formula & symmetry & case & theory & n at 589 nm (for ħω < direct E$_{g}$) & birefringence Δn at 589 nm for a photon energy below the direct gap \\
\hline
Sn$_{2}$Cs$_{2}$S$_{5}$ & P$\bar{4}$3m & gap: G0W0, wavelength: 589, thickness: 500 & r2SCAN+rVV10 with independent particles and G0W0's gap, at 589 nm & 1.93 & 0.000 \\